| Formula | Case | Theory | Conduction band minimum below the vacuum level [eV] |
|---|---|---|---|
| scandium mononitride | (001) thin film, approximately 9 Å thick, with In on the outermost Sc sites | DFT (LDA) | 4.05 |